DFT results

| Formula | Symmetry | System | Theory | Remark | Isotropic hyperfine parameter a for ²⁷Al [MHz] | Axial part b of the aluminum-27 hyperfine interaction (A∥ = A_iso + 2b) [MHz] |
|---|---|---|---|---|---|---|
| wurtzite AlN | - | pair made of substitutional sulfur on the nitrogen site and a vacancy on the nitrogen sublattice, charge -1, spin 1/2, about C1 symmetry, nucleus: Al with 3 N at 1.93 to 1.95 Å, 2.91 Å from the atom with the most spin | PBEsol on HSE06 geometries | the isotropic part lacks core polarization | 167 | 12.5 |
| alpha-Al2O3 | R-3c, rhombohedral | substitutional cobalt on the aluminum site, charge +1, spin 1/2, about C3 symmetry, nucleus: Al with 6 O at 1.84 to 1.98 Å, 2.8 Å from the atom with the most spin, mean of 3 alike | r2SCAN on HSE06 geometries | the isotropic part lacks core polarization | 4.10 | 1.16 |